First-principles data

Zr₅Ge₃O (space group P6₃/mcm, no. 193), neutral Zr vacancy (17-fold site), 36-atom cell, from the pure elements by r2SCAN+D3(BJ)-ATM → E_form 2.83 eV
Sr₃MnN₃ (space group Cmcm, no. 63), neutral Sr vacancy (site 2 of 2), 28-atom cell, from the pure elements by r2SCAN+rVV10 (remark: doubtful: it includes the strain energy of another functional's geometry) → E_form 2.68 eV
MnFe₄Co (space group P3m1, no. 156), neutral antisite Mn on the Fe sublattice (next to 3 Co, 6 Fe and 3 Mn), 54-atom cell, from the pure elements by GGA-PBEsol → E_form -0.09 eV
NbMo₄Pt₂Cu (space group P4̄m2, no. 115), neutral antisite Mo on the Nb sublattice, 32-atom cell, from the pure elements by GGA-PBEsol → E_form 0.72 eV
BaMg₄Ge₃ (space group P4/mmm, no. 123), neutral Ba self-interstitial, 32-atom cell, from the pure elements by optB86b-vdW (remark: doubtful: it includes the strain energy of another functional's geometry) → E_form 1.99 eV
Pt₂AuCu₅ (space group I4/mmm, no. 139), neutral Pt vacancy, 32-atom cell, from the pure elements by r2SCAN+SOC → E_form 1.59 eV
MgZn₇S₄Se₄ (space group P1, no. 1), neutral Se self-interstitial, 32-atom cell, from the pure elements by N12 (remark: doubtful: it includes the strain energy of another functional's geometry) → E_form 1.82 eV
MgLaSb2 (space group P4/nmm), neutral Mg vacancy, 32-atom cell, from the pure elements by HSE (remark: doubtful: it includes the strain energy of another functional's geometry) → E_form -0.42 eV
CaBiO₃ (space group C2/c, no. 15), neutral O vacancy (site 2 of 3), 40-atom cell, from the pure elements by r2SCAN+D3(BJ)-ATM → E_form 1.90 eV
NbMo₃S₄Se₄ (space group P6̄m2, no. 187), neutral antisite S on the Se sublattice (next to 3 Mo), 36-atom cell, from the pure elements by MS-PBEl (remark: doubtful: it includes the strain energy of another functional's geometry) → E_form -0.27 eV
CuIn₂ (space group I4₁/acd, no. 142), neutral Cu vacancy, 24-atom cell, In-rich by HSE (remark: doubtful: it includes the strain energy of another functional's geometry) → E_form 0.27 eV
Mg2Ga2S5 (space group P-3m1), neutral S-on-Ga antisite, 36-atom cell, from the pure elements by r2SCAN+rVV10 (remark: doubtful: it includes the strain energy of another functional's geometry) → E_form 3.91 eV
W₃Mo₅ (space group Im3̄m, no. 229), neutral C interstitial defect, 32-atom cell, W-rich by BEEF-vdW (remark: doubtful: it includes the strain energy of another functional's geometry) → E_form 1.95 eV
TiWMo₂Si₈ (space group P4/mmm, no. 123), neutral Ti vacancy, 48-atom cell, from the pure elements by GGA-PBEsol → E_form 4.18 eV
Cd₂Zn₃S₂Se₃ (space group Imm2, no. 44), neutral Zn self-interstitial, 30-atom cell, from the pure elements by GGA-PBEsol → E_form 2.25 eV
V₃Mo₅N₈ (space group P2/m, no. 10), neutral N vacancy (site 3 of 4), 32-atom cell, from the pure elements by MACE-MPA-0 (machine-learned potential) → E_form 1.80 eV
Ta4Ga2N (space group Pbam), neutral Ga vacancy, 28-atom cell, from the pure elements by r²SCAN → E_form 3.31 eV
V₂AlN (space group R3̄m, no. 166), neutral Al vacancy, 28-atom cell, from the pure elements by MACE-MPA-0 (machine-learned potential) → E_form 1.65 eV
Ca₄Sb₂S (space group I4̄2d, no. 122), neutral S vacancy, 28-atom cell, from the pure elements by r²SCAN → E_form 4.80 eV
Sc₂ZrZn (space group P4/mmm, no. 123), neutral Zn vacancy, 32-atom cell, from the pure elements by HSE (remark: doubtful: it includes the strain energy of another functional's geometry) → E_form 1.64 eV
Ba₂Pt₅Ga₄ (space group Fmmm, no. 69), neutral Ba vacancy, 33-atom cell, from the pure elements by r²SCAN → E_form 2.86 eV
Sc₂Pd₂Pb (space group P4/mbm, no. 127), neutral Pb vacancy, 30-atom cell, from the pure elements by MS-PBEl (remark: doubtful: it includes the strain energy of another functional's geometry) → E_form 2.23 eV
MnRh₃Zn₄ (space group P4/mmm, no. 123), neutral antisite Mn on the Zn sublattice (next to 8 Rh and 6 Zn), 32-atom cell, from the pure elements by r2SCAN+rVV10 → E_form -0.07 eV
Hf4CuZn3 (space group P4/mmm), neutral Hf vacancy (14-fold site), 32-atom cell, from the pure elements by GGA-PBEsol → E_form 1.95 eV